Task: estimate the RPBE//rev-vdW-DF2 result for N2H4(ads) → NH2NH(ads) + H(ads) on Ir(211) with 1.6 nm⁻² of preadsorbed hexafluoroacetylacetonate (1.82 nm² cell, hfac: hexafluoroacetylacetonate).
Answer: Ea from the adsorbed reactant 1.03 eV and reverse activation energy relative to the separately adsorbed products 1.07 eV

Q: What does r²SCAN+rVV10//rev-vdW-DF2 give for the reaction Rh(CH2CHCHCH2)(Cp)* → Rh(cyclo[CCHCHCHCH])(CH2CHCHCH2)* + H* on Rh(211) precovered with 7.9 NH per nm² (supercell area of 1.78 nm²) (remark: the same calculation in rev-vdW-DF2 missed its lab check on clean surfaces' barriers; the slab's lower magnetic state isn't used)?
A: The Ea from the adsorbed reactant is 0.46 eV and the transition-state energy relative to the gas-phase reactant is -0.73 eV.

Task: estimate the optB88-vdW//rev-vdW-DF2 result for splitting of Al(CH3)3* into Al(CH3)2* and CH3* on the (321) face of molybdenum with preadsorbed aluminum at 5.4 × 10¹⁴ cm⁻² (supercell area of 1.11 nm²) (remark: the same calculation in rev-vdW-DF2 missed its lab check on clean surfaces' barriers; an adsorbed state may be short-lived; it may split as it lands; the barrier may be too low, as DFT didn't follow the whole path).
Answer: Ea from the adsorbed reactant 0.04 eV

Task: estimate the r²SCAN+rVV10//rev-vdW-DF2 result for the HCOOH* → CHOH* + O* step on the (10-15) facet of Ru precovered with 1.2 DMBD per nm² (1.69 nm² cell, dmbd: 2,3-dimethylbutadiene) (remark: the same calculation in rev-vdW-DF2 missed its lab check on clean surfaces' barriers; an adsorbed state may be short-lived).
Answer: Ea from the adsorbed reactant 0.86 eV

Q: What does RPBE//rev-vdW-DF2 give for the reaction Al(C2H5)2(EtCp)* → Al(C2H5)2* + (EtCp)* on Al/Ru-terminated RuAl(110) (remark: an adsorbate's ring lies on the surface, and has nearly left its metal)?
A: The Ea from the adsorbed reactant is 0.04 eV.